{"formula": "AlCl3 adsorbed on hydroxylated β-Ga2O3(010), with 5.8 terminal OH and 5.8 bridging OH per nm²", "case": "coverage 0.73 per nm², reacted: split into AlCl2 (on O) and Cl (on Ga), 1 Al-Cl bond opened", "xc": "HSE06-D3//r2SCAN+rVV10", "remark": "not checked against measurements; counts from the monomer, though the vapour can be largely dimers; other products may be lower", "reactive chemisorption energy, gas-phase reference (negative = exothermic) [eV]": -3.18}
{"formula": "Zn(C₂H₅)₂_ads + MoO₂F₂_ads → Zn(C₂H₅)₂F_ads + MoO₂F_ads over Mo(110)", "xc": "optB88-vdW//rev-vdW-DF2", "remark": "this method puts whole depositions too far uphill; a bond is so stretched that an adsorbate may be little more than its pieces", "reaction energy for separately adsorbed reactants and products [eV]": -0.02}
{"formula": "perovskite SrTiO₃ with 1 Zn and 2 Ta both substituting for Ti per 4 formula units", "case": "most stable arrangement identified, P1 cell fully relaxed at 0 GPa", "xc": "r2SCAN+rVV10", "remark": "not checked against measurements", "O contribution to the valence band maximum": 0.70, "Zn contribution to the valence band maximum": 0.26, "titanium character of the conduction-band-edge states": 0.66, "tantalum character of the conduction-band-edge states": 0.29}
{"formula": "BN", "sg": "F-43m", "case": "O on N's site, charge 0, spin 1/2, about Td symmetry, nucleus: N with 4 B at 1.56 to 1.57 Å, 3.88 Å from the atom with the most spin, mean of 12 alike", "xc": "HSE06", "remark": "this charge is never the stable one; may not be the lowest state of this charge; not fully relaxed; the cell is far too small for this state", "nitrogen-14 hyperfine interaction tensor eigenvalue closest to zero [MHz]": 12.2, "principal component of A(¹⁴N) with the second-largest magnitude [MHz]": 12.2, "largest-magnitude principal value of the ¹⁴N hyperfine tensor [MHz]": 12.2, "part of the ¹⁴N hyperfine constant a_iso due to core-electron spin polarization [MHz]": 0.31}
{"formula": "clean Ru(0001) surface", "case": "reaction Ru(PhEt)(Et-chd) → Ru(PhEt)* + Et-chd* (Ru(PhEt)(Et-chd) = (1-ethyl-1,4-cyclohexadiene)(ethylbenzene)ruthenium) at a full inhibitor layer of acetic acid (bound by AcOH → C2H3O2* + ½ H2; 7.6 per nm²), 1.57 nm² surface unit cell, gas-phase pressure of 10 Pa", "xc": "transition-state theory on r2SCAN+rVV10", "remark": "not checked against measurements; a structure isn't fully relaxed; a surface atom is drawn up, over an unknown barrier; from a constrained structure, not a true saddle; its electronic state is in doubt; with estimated vibrations", "log10 of the attempt frequency for reaction from the adsorbed state in s⁻¹ at 250 °C": 15.0, "log10 of the forward rate constant from the adsorbed state (s⁻¹) at 250 °C": -46.4}
{"formula": "F_O defect in amorphous InGaZnO₄ with a low mass density of 4.75 g cm⁻³", "case": "½F₂ and ½O₂ reservoirs, electron chemical potential at the CBM, O site with Ga/Zn/In bonds of 1.83/2.00/2.06 Å in the defect-free cell", "xc": "HISS", "remark": "a learned potential made the glass; not checked against measurements; one site in one model", "energy required to form the defect in charge state +1 [eV]": 0.09}
{"formula": "a-Si₃N₄ with an areal density of 4.3 per nm² for NH₂ and 4.3 per nm² for NH", "case": "reaction [C4H7O2]* + MoO2Cl2 → Cl* + [C4H7O2]MoO2Cl at a full inhibitor layer of butanoic acid (bound by nPrCOOH + NH2* → C4H7O2* + NH3; 4.3 per nm²), 1.16 nm² periodic slab model", "xc": "optB88-vdW//r2SCAN+rVV10", "remark": "not checked against measurements; its edge-sharing tetrahedra may be unusually reactive; one patch of a glass that a learned potential made; other bonds change too; the slab has a lower form", "reaction energy including product desorption, relative to the separated reactants [eV]": 0.90}
{"formula": "C at the Σ3 (111)[1-10] STGB in bcc W", "case": "interstitial, 2.87 solute atoms/nm²", "xc": "PBEsol + Landauer transport", "remark": "the same calculation in r2SCAN missed its lab check on pure metals' clean boundaries; the functionals differ widely on the added resistance; may not be converged", "added area-specific resistance vs. the undoped boundary [fΩ m²]": -0.13, "area-normalized resistance [fΩ m²]": 1.28, "mean electron reflectance [%]": 54.3, "Landauer conductance divided by cross-sectional area [×10¹⁵ S/m²]": 0.4248}
{"formula": "monoclinic HfO₂ with a fluorinated (001) face carrying bridging fluorine at an areal density of 7.6 nm⁻²", "case": "surface O atom (bonded to 4 Hf; 2.5 Å below the surface's top heavy atom; one of 8 alike)", "xc": "r2SCAN on r2SCAN+rVV10 geometries", "remark": "one of several forms of this termination; the surface is metastable, as it has a lower form", "net Bader charge of the oxygen atom in the ground state [e]": -1.34, "Q_Bader of O (final state, incl. core-hole charge) [e]": -0.82, "max–min spread in initial-state O 1s chemical shifts among like atoms [eV]": 0.16}
{"formula": "cleavage of the Sn–O bond by HF in water for the Sn(OH)₂F-OSn(OH)₃ cluster model of SnO₂", "case": "3 additional explicit waters, etchant concentration 1 mol/L, via initial coordination of the entering group to the metal", "xc": "ωB97M-V/SMD//B3LYP-D4", "remark": "this method missed its lab check; the change with temperature is unreliable; rough, as its top isn't a saddle; the metal has fewer neighbors than in many solids, so may react far more easily than its film; the metal may hold too few waters; ωB97M-V's barriers on metals are below measured ones; forms with a further bridge, which can be much lower, were left out", "free energy of activation ΔG_act (80 °C, max. rise from reactants or any prior minimum) [kJ mol⁻¹]": 60.9, "log10 of the Eyring rate constant per bond (s⁻¹) at 80 °C and 1 M etchant": 3.9}
{"formula": "α-cristobalite SiO2(101) with 4.9 single silanols per nm²", "case": "etch step (*O)3Zr(OH) + HCl(g) → (*O)3ZrCl + H2O(g) (HCl replacing OH; Zr in place of the reacting Si atom), 1.63 nm² cell", "xc": "r2SCAN+rVV10", "remark": "the saddle covers only a later part of the step; the saddle may be that of another motion; charges from the smooth valence density", "Bader charge on the reacting Zr in the TS [e]": 2.59, "Bader charge on the reacting O in the TS [e]": -1.34, "Bader charge on the reacting Cl in the TS [e]": -0.68, "Bader charge on the reacting H in the TS [e]": 0.68}
{"formula": "gaseous Si(NH2)(OMe)⁺", "case": "doublet, cation of: amido(methoxo)silicon", "xc": "ωB97X-D3(BJ)", "ZPE [eV]": 1.885}